Computed values

Q: What does hybrid DFT (HSE06) give for Ba2LaAlSe5 (Cmc21)?
A: The calculated smallest direct band-gap energy E<sub>g</sub>,dir is 2.44 eV and the calculated fundamental gap including spin–orbit effects is 2.36 eV.

Task: estimate the r2SCAN+U result for Cs2UOCl5 (I4mm).
Answer: calculated smallest direct band-gap energy E<sub>g</sub>,dir 2.26 eV and calculated fundamental gap including spin–orbit effects 1.90 eV

Task: estimate the hybrid DFT (HSE06) result for HoScO<sub>2</sub>Se (P2<sub>1</sub>/m) (remark: 4f levels left out).
Answer: calculated smallest direct band-gap energy E<sub>g</sub>,dir 3.79 eV

Task: estimate the r2SCAN+rVV10 result for RbSm<sub>2</sub>CuSe<sub>4</sub> (Cmcm) (remark: 4f levels left out).
Answer: calculated smallest direct band-gap energy E<sub>g</sub>,dir 1.12 eV

Task: estimate the hybrid DFT (HSE06) result for CsK<sub>3</sub>Sb<sub>2</sub>O<sub>5</sub> (Cm).
Answer: calculated smallest direct band-gap energy E<sub>g</sub>,dir 4.10 eV, calculated fundamental gap including spin–orbit effects 4.03 eV and calculated smallest same-k valence-to-conduction gap with SOC 4.08 eV

Q: What does hybrid DFT (HSE06) give for C14H4N4O2S2 (P21/c)?
A: The calculated smallest direct band-gap energy E<sub>g</sub>,dir is 2.15 eV and the calculated fundamental gap including spin–orbit effects is 2.11 eV.

Task: estimate the r2SCAN+rVV10 result for BaZnMnSe<sub>3</sub> (Cmcm).
Answer: calculated smallest direct band-gap energy E<sub>g</sub>,dir 1.61 eV

Q: What does hybrid DFT (HSE06) give for Eu<sub>3</sub>GeO<sub>5</sub> (Cmc2<sub>1</sub>)?
A: The calculated smallest direct band-gap energy E<sub>g</sub>,dir is 1.51 eV.